Computed values

Task: estimate the AK13 result for Ba1 Mg7 O8 (P-6m2).
Answer: computed E_gap 3.57 eV

Q: What does MACE-MPA-0+D3(BJ) (machine-learned potential) give for Bi1 P4 Sb3 Se4 (P1)?
A: The compression modulus is 21 GPa.

Q: What does DD-r²SCANH give for Pb1 Se3 Te2 Zn4 (Cm)?
A: The computed E_g (direct) is 2.546 eV.

Q: What does SCAN+rVV10 give for Ge1 Si5 (P3m1) ((0001)-plane biaxial strain: -2.25%)?
A: The computed E_gap is 0.50 eV.